Q: What does LDA give for a nanosheet of SnGeSSe (remark: doubtful)?
A: The IP is 4.84 eV.

Q: What does PBE give for a nanosheet of Sb2S3 (+1.6% biaxial strain in its plane)?
A: The IP is 5.74 eV.

Task: estimate the optB88-vdW result for a nanosheet of MoO2Br2.
Answer: IP 6.71 eV

Q: What does PBEsol give for a nanosheet of CdSeMoO6?
A: The IP is 8.47 eV.

Task: estimate the PBE0@PBE result for a nanosheet of Sn3BiSb5Te12.
Answer: IP 5.38 eV

Q: What does PBE give for a nanosheet of InTe?
A: The IP is 5.42 eV.

Task: estimate the PBEsol result for a nanosheet of Sn3S2Se4 (remark: doubtful).
Answer: IP 5.96 eV

Task: estimate the PBE0@PBE result for a sheet of Hf3ZrSe8.
Answer: IP 6.40 eV

Q: What does revPBE give for a nanosheet of BiSb3Se6 (+0.75% biaxial strain in its plane)?
A: The IP is 5.40 eV.

Q: What does PBE give for a nanosheet of Au2SO4?
A: The IP is 5.93 eV.

Task: estimate the HSE06@PBE result for a nanosheet of InGaSe2 (on the lattice of InGaS2) (remark: doubtful).
Answer: IP 6.17 eV

Task: estimate the PBEsol result for a nanosheet of GeSb2STe3 (remark: doubtful).
Answer: IP 4.91 eV